We ran HISS on Ti on Si's site with added H near the interface of nitrided SiO2 on the polar faces of 4H-SiC (interface 1 of nitrided SiO2 on Si-face 4H-SiC (0001), 3.1 Å into the 4H-SiC) (remark: one site in one model; its depth differs with its charge; not checked against measurements) and found that its trap energy ET − EV for the +1/-1 transition, with EV of 4H-SiC is 1.88 eV and its trap energy ET − EV for the -1/-2 transition, with EV of 4H-SiC is 3.13 eV.